Within r2SCAN, Sc6GeSb2Se3 in C2/m is found to have an interband imaginary permittivity ε″ at 0.5 eV of 6.4, an interband imaginary permittivity ε″ at 0.75 eV of 3.8, an interband imaginary permittivity ε″ at 1 eV of 6.2, an interband imaginary permittivity ε″ at 1.25 eV of 7.8, an interband imaginary permittivity ε″ at 1.5 eV of 9.8 and an interband imaginary permittivity ε″ at 2 eV of 11.
ordered Hf0.25Zr0.75Pd3 in P4/mmm, no. 123 was studied in r2SCAN, where its minimum Hf–Pd interatomic distance equals 2.81 angstrom, its Pd–Pd nearest-neighbor distance equals 2.81 angstrom and its minimum Zr–Pd interatomic distance equals 2.82 angstrom.
LaInO3 in R-3c, no. 167 was studied in r2SCAN, where its In 5p orbital occupancy per atom equals 0.7, its band center ε_5p − E_VBM of occupied In states equals -2.83 eV, its O 2p orbital occupancy per atom equals 4.9 and its band center ε_2p − E_VBM of occupied O states equals -1.65 eV.
Within r2SCAN, FePa4O10 in I4/m is found to have a minimum Pa–O interatomic distance of 2.28 angstrom and a minimum Fe–O interatomic distance of 2.38 angstrom.
Mn2FeZnC in P4/mmm, no. 123 was studied in r2SCAN, where its principal component of the electric field gradient at the zinc site equals -0.52 ×10²¹ V/m², its (V_xx − V_yy)/V_zz at the Zn site equals 0.72, its magnitude of the Zn quadrupole coupling constant equals 1.52 MHz, its highest nuclear quadrupole resonance frequency of zinc equals 0.421 MHz, its principal component of the electric field gradient at the carbon site equals -0.70 ×10²¹ V/m² and its (V_xx − V_yy)/V_zz at the C site equals 0.49.
Within r²SCAN+U, NiCoFeO4 in Imma is found to have an O 2p orbital occupancy per atom of 5.1 and a band center ε_2p − E_VBM of occupied O states of -3.89 eV.
NaBeB3O6 in Pna21, no. 33 was studied in r2SCAN, where its formation energy per atom equals -2.6 eV per atom.
Within r2SCAN, NaPtAlO4 in Imma is found to have a calculated smallest direct gap of 2.35 eV and a calculated electronic band gap E_g with SOC included of 2.29 eV.
Ti2AgSn in P4/mmm, no. 123 was studied in r2SCAN, where its ⟨q_Bader⟩(Ti) equals 1.02 e, its ⟨q_Bader⟩(Ag) equals -1.14 e and its ⟨q_Bader⟩(Sn) equals -0.90 e.
Within r²SCAN+rVV10 shifted to the HSE06 gap, BiSbCl6 in P1 is found to have a static refractive index n(0) of 2.06, a high-frequency dielectric constant of 4.24, a n(589 nm) of 2.15, a Δn(λ → ∞) of 0.151, a birefringence at 589 nm of 0.192 and a V_d of 16.
Zr4GaC2Sb in P-6m2, no. 187 was studied in r2SCAN, where its spectral extent of optical hyperbolicity equals 0.00 eV and its mean ε2 over 800–2500 nm (interband only, no Drude term) equals 38.
Sr5Ir6O18 in Im-3, no. 204 was studied in r2SCAN, where its ω_p equals 0.87 eV, its Fermi velocity v_F (rms) equals 1.02 ×10⁵ m/s and its bulk resistivity × electron mean free path equals 69.1 ×10⁻¹⁶ Ω m².
Within r2SCAN, SrIrZn3 in P4/nmm, no. 129 is found to have a ⟨q_Bader⟩(Sr) of 1.41 e, a ⟨q_Bader⟩(Ir) of -1.49 e and a ⟨q_Bader⟩(Zn) of 0.03 e.
Within r2SCAN, BaPd2Ag3 in P6/mmm is found to have a magnitude of the Pd quadrupole coupling constant of 106 MHz, a highest nuclear quadrupole resonance frequency of palladium of 31.8 MHz, a principal component of the electric field gradient at the silver site of 11.9 ×10²¹ V/m² and a (V_xx − V_yy)/V_zz at the Ag site of 0.61.
SrSbO2F in P21/m, no. 11 was studied in r2SCAN, where its E_above_hull equals 59 meV atom⁻¹, its atomization energy per atom equals 4.80 eV per atom, its mass per unit volume equals 4.58 g/cc and its formation energy with SOC equals -2.618 eV per atom.
Within r²SCAN shifted to the HSE06 gap, CeBeSc2N4 in Cmcm, no. 63 is found to have a static refractive index n(0) of 3.11, a high-frequency dielectric constant of 9.68, a n(589 nm) of 4.06, a Δn(λ → ∞) of 0.113, a birefringence at 589 nm of 0.104 and a direct-transition absorption onset at α = 1 × 10⁴ cm⁻¹ of 1.80 eV.
RuPd2Pt8 in C2/m, no. 12 was studied in r2SCAN, where its minimum Ru–Pt interatomic distance equals 2.73 angstrom, its Pt–Pt nearest-neighbor distance equals 2.74 angstrom and its Pd–Pd nearest-neighbor distance equals 2.77 angstrom.
LaTi2Co2 in I4/mmm, no. 139 was studied in r2SCAN, where its density of states at the Fermi level equals 0.85 per eV per atom.
SrHfO3 in Pnma was studied in r2SCAN, where its electron effective mass along b equals 0.52 m0, its electron effective mass m_e* along the a direction equals 0.88 m0 and its conduction-band effective mass along c equals 0.93 m0.
Within r²SCAN shifted to the HSE06 gap, Rb3BO3 in P21/c is found to have a static refractive index n(0) of 1.61, a high-frequency dielectric constant of 2.59, a n(589 nm) of 1.63, a Δn(λ → ∞) of 0.029, a birefringence at 589 nm of 0.032 and a V_d of 48.
V4P2N in Pbam, no. 55 was studied in r2SCAN, where its 450 nm reflectance equals 52 %, its 550 nm reflectance equals 57 %, its 633 nm reflectance equals 59 % and its 650 nm reflectance equals 59 %.
La2CrSbO7 in Imma, no. 74 was studied in r²SCAN+U, where its electron band mass equals 0.84 m0.
Y4In5Ga2 in P2/m, no. 10 was studied in r2SCAN, where its real permittivity ε′ at 633 nm equals -0.02 and its ε″(633 nm) equals 20.
Within r²SCAN+rVV10, Tl4SeIF in P21/m, no. 11 is found to have a ⟨q_Bader⟩(Tl) of 0.58 e, a ⟨q_Bader⟩(Se) of -0.93 e, a ⟨q_Bader⟩(I) of -0.61 e and a ⟨q_Bader⟩(F) of -0.79 e.